Calculated properties

CHGNet 0.3.0+D3(BJ) (machine-learned potential) predicts that bcc Ar (Im3̄m) has an energy relative to the hcp structure of -4.69 meV/atom.